GGA-PBEsol gives a substitutional lutetium impurity at the yttrium site (LuY) (8-fold site) in Y₅Ge₃O (P6₃/mcm) (1-in-20 replacement) a density of states within about 0.4 eV of the Fermi level of 0.404 states/eV per atom.
LDA predicts that Sn substituting for Mg (12-fold site) in BaMg6Al2 (P4/mmm) (1 in 48) has a density of states within about 0.4 eV of the Fermi level of 0.450 states/eV per atom.
r2SCAN+SOC gives neutral barium on the calcium site (BaCa) in ordered Ba₀.₅Sr₀.₂₅Ca₀.₂₅ (P4mm) (32-atom host supercell) a density of states within about 0.4 eV of the Fermi level of 1.339 states/eV per atom.
GGA-PBEsol gives a substitutional niobium impurity at the platinum site (NbPt) in PtTe₂ (P3̄m1) (Nb doping level: 11.1%) (remark: doubtful: it relaxed to a cell whose proportions differ from the given one's by over 8%) a density of states within about 0.4 eV of the Fermi level of 0.450 states/eV per atom.
r2SCAN+SOC predicts that La2ScPd4Sb3 (C222) has a density of states within about 0.4 eV of the Fermi level of 0.490 states/eV per atom.
r2SCAN+rVV10 gives a substitutional cobalt impurity at the iridium site (CoIr) in Mg₆IrBi₂ (P31m) (1-in-6 replacement) a density of states within about 0.4 eV of the Fermi level of 0.275 states/eV per atom, a spin polarisation near the Fermi level of 0.23 % and a largest spin moment on one atom of 1.284 μB.
mBEEF gives a neutral Pd interstitial in Ba6Pt2PdAu (R3) (30-atom cell) a density of states within about 0.4 eV of the Fermi level of 0.569 states/eV per atom.
LDA gives perovskite SrIrO3 (Pnma) a density of states within about 0.4 eV of the Fermi level of 0.631 states/eV per atom.
r2SCAN+rVV10 gives ThSiSe (I4/mmm) (remark: doubtful) a density of states within about 0.4 eV of the Fermi level of 0.161 states/eV per atom.
GGA-PBEsol predicts that Yb₂MnSe₄ (I4₁/amd) (remark: doubtful) has a density of states within about 0.4 eV of the Fermi level of 2.455 states/eV per atom and a spin polarisation near the Fermi level of 65.43 %.
LDA predicts that ordered Cs₀.₅Rb₀.₅F₂ (Cmmm) has a density of states within about 0.4 eV of the Fermi level of 0.581 states/eV per atom and an energy of mixing from CsF2 and RbF2 in the I4/mmm structure of 6.398 meV/atom.
HISS+SOC predicts that PbO2 (Pnma) (remark: doubtful: the average over energy may be far from the value at the Fermi level itself, and can even change the other way) has a density of states within about 0.4 eV of the Fermi level of 0.015 states/eV per atom.
GGA-PBEsol predicts that a neutral gallium-site vacancy (VGa) (5-fold site) in SrRh₄Ga₆ (P6̄m2) (33-atom host supercell) has a density of states within about 0.4 eV of the Fermi level of 0.451 states/eV per atom.
WC gives a substitutional vanadium impurity at the titanium site in epsilon-Ti₂N (P4₂/mnm) (V doping level: 25%) (remark: doubtful: the average over energy may be far from the value at the Fermi level itself, and can even change the other way) a density of states within about 0.4 eV of the Fermi level of 0.595 states/eV per atom.
HSE06 gives a neutral H interstitial in MnCoNi6 (C2/m) (32-atom cell) a density of states within about 0.4 eV of the Fermi level of 0.258 states/eV per atom, a spin polarisation near the Fermi level of -20.01 % and a largest spin moment on one atom of 3.902 μB.
r²SCAN predicts that a neutral lanthanum-site vacancy (VLa) in LaPd₄Ag₂ (I4/mmm) (28-atom host supercell) (remark: doubtful: the average over energy may be far from the value at the Fermi level itself, and can even change the other way) has a density of states within about 0.4 eV of the Fermi level of 0.419 states/eV per atom.
r²SCAN gives neutral mercury on the titanium site (HgTi) in TiHg₂Cd (P4/mmm) (32-atom host supercell) a density of states within about 0.4 eV of the Fermi level of 0.545 states/eV per atom, a spin polarisation near the Fermi level of -0.16 % and a largest spin moment on one atom of 1.497 μB.
GGA-PBEsol predicts that a substitutional hafnium impurity at the zirconium site (HfZr) (site 3 of 3) in Zr₅Ru₆Al (C2/m) (1-in-10 replacement) has a density of states within about 0.4 eV of the Fermi level of 0.295 states/eV per atom.
SOGGA gives the neutral oxygen interstitial (Oᵢ) in Y₃Zn₄Ga₄ (C2/m) (33-atom host supercell) a density of states within about 0.4 eV of the Fermi level of 0.266 states/eV per atom.
GGA-PBEsol gives YSc₃Ge₈ (C222) a density of states within about 0.4 eV of the Fermi level of 0.406 states/eV per atom.
LAK gives a neutral tungsten-site vacancy (VW) (next to 8 W) in TaW₅Mo₂ (I4/mmm) (32-atom host supercell) a density of states within about 0.4 eV of the Fermi level of 0.464 states/eV per atom.
r²SCAN predicts that a substitutional cadmium impurity at the iron site (CdFe) (next to 8 Fe) in Fe₃Al (Fm3̄m) (1-in-24 replacement) has a density of states within about 0.4 eV of the Fermi level of 0.770 states/eV per atom, a spin polarisation near the Fermi level of -55.15 % and a largest spin moment on one atom of 2.691 μB.
GGA-PBEsol predicts that a substitutional titanium impurity at the zirconium site (TiZr) in ZrIrGa₂ (Cmcm) (1-in-8 replacement) has a density of states within about 0.4 eV of the Fermi level of 0.478 states/eV per atom.
optB88-vdW gives Ba₂Mg₄Sn₃Sb (P4̄m2) (remark: doubtful) a density of states within about 0.4 eV of the Fermi level of 0.244 states/eV per atom.
HSE06 predicts that Pb substituting for Sb in Zr3Ti3GaSb2 (P-62m) (1 in 6) has a density of states within about 0.4 eV of the Fermi level of 0.375 states/eV per atom.
SOGGA predicts that Ni₅PdGe₃ (Amm2) has a density of states within about 0.4 eV of the Fermi level of 0.487 states/eV per atom and an energy of mixing from Pd2Ge and Ni2Ge in the P-62m structure of 39.19 meV/atom.
HISS predicts that a substitutional rhodium impurity at the sulfur site (RhS) (site 1 of 3) in Cu₂C₃S₃ (P1̄) (1-in-12 replacement) has a density of states within about 0.4 eV of the Fermi level of 0.181 states/eV per atom.
GGA-PBEsol gives La8CuSn2 (P-1) a density of states within about 0.4 eV of the Fermi level of 1.192 states/eV per atom, a shear modulus (Hill average) of 11.88 GPa, a Young's modulus (Hill average) of 32.48 GPa, a Poisson's ratio (Hill average) of 0.367, a longitudinal speed of sound in a polycrystal of 2.821 km/s and a transverse speed of sound in a polycrystal of 1.294 km/s.
r²SCAN gives a neutral zirconium-site vacancy (VZr) in ZrCrGe (P31m) (27-atom host supercell) a density of states within about 0.4 eV of the Fermi level of 0.591 states/eV per atom, a spin polarisation near the Fermi level of -18.57 %, a net spin moment of the cell of 22.09 μB and a largest spin moment on one atom of 3.073 μB.
r2SCAN+SOC gives Ga₃NPSb (C2) a density of states within about 0.4 eV of the Fermi level of 0.188 states/eV per atom.
optB88-vdW predicts that a substitutional lead impurity at the indium site (PbIn) in InBiO₂ (R3̄m) (1-in-7 replacement) has a density of states within about 0.4 eV of the Fermi level of 0.134 states/eV per atom.
HSE06 gives neutral copper on the platinum site (CuPt) in PtPd₆Cu (P4/mmm) (32-atom host supercell) a density of states within about 0.4 eV of the Fermi level of 0.908 states/eV per atom.